{"compound": "Co5Ga3Al2", "space_group": "R-3m", "method": "MACE-MPA-0 (machine-learned potential)", "lowest optical phonon frequency at Γ (imaginary shown as negative) [cm⁻¹]": 108.4}
{"compound": "In2Ga3AlN6", "space_group": "Pm", "method": "PET-OMat-S (machine-learned potential)", "lowest optical phonon frequency at Γ (imaginary shown as negative) [cm⁻¹]": 91.54}
{"compound": "Mg7Mn", "space_group": "Fm-3m", "method": "MACE-MPA-0 (machine-learned potential)", "remark": "not the ground state", "lowest optical phonon frequency at Γ (imaginary shown as negative) [cm⁻¹]": 104.2}
{"compound": "ZnCdTe2", "space_group": "P-4m2", "method": "PET-OMat-S (machine-learned potential)", "lowest optical phonon frequency at Γ (imaginary shown as negative) [cm⁻¹]": 43.61}